First-principles data

LAK on r2SCAN geometries run on a-In-Ga-O (cation ratio In:Ga = 1:5), Ga atom (bonded to 5 O at 1.82 to 2.13 Å), pristine, quenched model 5 (remark: such values missed their lab check; a learned potential made the glass) finished: quadrupole coupling C_Q of ⁷¹Ga = -20.3 MHz
LAK on r2SCAN geometries run on a-Ga-Zn-O (cation ratio Ga:Zn = 2:1), Ga atom (bonded to 5 O at 1.85 to 2.03 Å), pristine, quenched model 3 (remark: such values missed their lab check; a learned potential made the glass) finished: quadrupole coupling C_Q of ⁷¹Ga = -15.6 MHz
LAK on r2SCAN geometries run on amorphous InGaZnO_x (In/Ga/Zn molar ratio 1/4/1), Ga atom (bonded to 4 O at 1.83 to 1.87 Å) (the 2nd highest in coupling of 3 such), pristine, quenched model 6 (remark: such values missed their lab check; a learned potential made the glass) finished: quadrupole coupling C_Q of ⁷¹Ga = -14.9 MHz
r²SCAN run on amorphous Ga-Zn oxide (Ga:Zn = 5:1), Ga atom (bonded to 4 O; 3.77 Å from the defect) at interstitial H (charge +1; as a hydroxyl; nearest metals Ga at 2.4 Å, Ga at 2.5 Å, Ga at 2.7 Å, Ga at 3.1 Å and Ga at 3.4 Å) (remark: such values missed their lab check; a learned potential made the glass; includes a lasting rearrangement of the glass) finished: quadrupole coupling C_Q of ⁷¹Ga = 13.4 MHz, field-gradient asymmetry η = 0.14
r²SCAN run on a-In-Ga-O (cation ratio In:Ga = 1:2), Ga atom (bonded to 5 O; to 6 O without the defect; 3.60 Å from the defect) at interstitial H (charge -1; as H on metal; nearest metals In at 1.7 Å, In at 2.3 Å, Ga at 3.0 Å, In at 3.1 Å and Ga at 3.1 Å) (remark: such values missed their lab check; a learned potential made the glass; usually not the lowest form at this charge) finished: quadrupole coupling C_Q of ⁷¹Ga = 15.2 MHz, field-gradient asymmetry η = 0.44
r2SCAN with semicore states run on amorphous Ga2O3, Ga atom (bonded to 4 O at 1.83 to 1.91 Å) (the lower in coupling of 2 such), defect-free, quenched sample 6 (remark: such values missed their lab check; a learned potential made the glass) finished: quadrupole coupling C_Q of ⁷¹Ga = 26.2 MHz